First-principles data

With r2SCAN+rVV10, we obtain for a wurtzite-phase Al0.67Sc0.33N(0001) layer between two aluminum (111) contacts held at the same potential (6 cation planes thick, ordered alloy with zigzag chains of the rarer cation, fcc Al strained to fit the film, abrupt single-domain model, at the interface that the polarization points away from) (remark: not checked against measurements; an electrode reconstructed) a number of contacts per unit area between film N and electrode Al atoms of 10.9 per nm², a smallest interatomic separation between film-side N and electrode-side Al of 1.92 Å, an average N(film)–Al(electrode) bond length of 1.94 Å, a number of contacts per unit area between film Sc and electrode Al atoms of 14.5 per nm², a smallest interatomic separation between film-side Sc and electrode-side Al of 2.97 Å and an average Sc(film)–Al(electrode) bond length of 3.24 Å.